First-principles data

[DFT (r2SCAN)] Cs3NbO8 in I-42m, neutral Cs vacancy (12-fold site), 48-atom cell: mean radial shift ⟨Δr⟩ of the defect's first neighbours (negative if inward) = 0.081 Å, largest displacement of a host atom = 0.220 Å
[DFT (PBE)] Li₂AuAgCd₄ in R3m, neutral lithium-on-silver antisite defect (Li(Ag)), 32-atom cell: mean radial shift ⟨Δr⟩ of the defect's first neighbours (negative if inward) = -0.020 Å, largest displacement of a host atom = 0.370 Å
[DFT (PBEsol)] ordered Hg₀.₁₂₅Zn₀.₈₇₅S₀.₇₅Te₀.₂₅ in P3m1, neutral tellurium-on-sulfur antisite defect (Te(S)) (site 2 of 6), 48-atom cell: mean radial shift ⟨Δr⟩ of the defect's first neighbours (negative if inward) = 0.213 Å, largest displacement of a host atom = 0.216 Å
[DFT (PBEsol)] ordered Mg₀.₂₅Cd₀.₅Zn₀.₂₅O in Pm, neutral missing magnesium atom (v(Mg)), 32-atom cell: mean radial shift ⟨Δr⟩ of the defect's first neighbours (negative if inward) = 0.235 Å, largest displacement of a host atom = 0.300 Å